Calculated properties

crystal & symmetry & system & theory & remark & result \\
\hline
wurtzite aluminium nitride & - & Hf–Mg defect pair (Hf_Al–Mg_Al), lowest-energy configuration for each charge state & HSEsol & not checked against measurements & E(0/−) - E_VBM 5.37 eV; rate of change with pressure of ET − EV for the (0/-1) level 12 meV/GPa; d[EC − ε(0/-1)]/dP 31 meV/GPa \\
4H-carborundum & - & Si–F defect pair (Si_C–F_i), C site with quasi-cubic stacking, spin magnetic moments of 1 μB in the +2 charge state and 0 μB in the +1 charge state, with the +1 state in a metastable atomic configuration & HSE & one charge is never the lowest (negative U) & E(2+/+) - E_VBM 0.30 eV; E_CBM - E(2+/+) 2.84 eV \\
alpha-aluminum(III) oxide & - & F–vacancy defect pair (F_O–v_O), total spin moment of 0 μB in the -1 charge state and 1 μB in the -2 charge state & HSE & the same atoms are lower as another defect & E(−/2−) - E_VBM 7.92 eV; E_CBM - E(−/2−) 0.19 eV \\
2H-molybdenum(IV) telluride & - & H interstitial (H_i) & G0W0 from r2SCAN + r2SCAN+rVV10 relaxation energies & not converged with the cell's size; not checked against measurements & E(+/0) - E_VBM 0.87 eV \\
beta-Ga2O3 & C2/m & F on O's site next to a vacancy of Ga, on the Ga site with 4 O neighbours at a mean 1.84 Å and the O site with 3 Ga neighbours at a mean 1.91 Å, net spin 3 μB at charge +1 and 2 μB at charge 0, in a metastable form at charge 0 & DD-r2SCAN & the spin is unsure & E(+/0) - E_VBM 1.91 eV; E_CBM - E(+/0) 3.64 eV \\
magnesium aluminium oxide spinel & - & Ca replacing Al (Ca_Al) & r2SCAN with HSE06 band edges + a polaron self-interaction correction & the host's gap may be too narrow; this method missed its lab check & E(0/−) - E_VBM 1.69 eV; E_CBM - E(0/−) 5.50 eV \\
diamond-cubic germanium & #227 & substitutional Tc (Tc_Ge), total spin moment of 1 μB in the 0 charge state and 0 μB in the -1 charge state & DD-r2SCAN & - & E(0/−) - E_VBM 0.06 eV; E_CBM - E(0/−) 0.64 eV \\
Mo interstitial in a-Na2Si2O5 & - & most stable site in each amorphous cell, cell-averaged & PBEsol on r2SCAN geometries & not checked against measurements; a learned potential made the glass; this method may prefer other sites & E(+/0) - E_VBM 2.48 eV \\
Si2CN4 & Aea2 & Cr on C's site & HSE & less sure for a partly filled d or f shell; the host's gap may be too narrow; this method missed its lab check & E(+/0) - E_VBM 1.66 eV; E_CBM - E(+/0) 4.13 eV; E(0/−) - E_VBM 3.58 eV; E_CBM - E(0/−) 2.21 eV; E(−/2−) - E_VBM 4.35 eV; E_CBM - E(−/2−) 1.43 eV \\
ordered AlSb0.75As0.25 & #215 & Zn interstitial (Zn_i), ordered phase of the alloy & r2SCAN+rVV10 with HSE06 band edges & a lower state may be missing; spin-orbit coupling matters here, and is left out & E(+/0) - E_VBM 0.77 eV; E_CBM - E(+/0) 0.66 eV \\
ZrSiO4 & I41/amd & Cu on Zr's site & G0W0 from r2SCAN + r2SCAN relaxation energies & less sure for a partly filled d or f shell; an unsure finite-size correction; the host's gap may be too narrow; a doubtful quasiparticle; not converged with the cell's size; not checked against measurements & E(2−/3−) - E_VBM 6.75 eV \\
ordered Mg0.25Zn0.75Se & #215 & In replacing Zn (In_Zn), ordered phase of the alloy & HSE06 + a hydrogenic model with r2SCAN's band mass & the host's gap may be too narrow; this method missed its lab check & E(+/0) - E_VBM 2.61 eV; E_CBM - E(+/0) 0.03 eV \\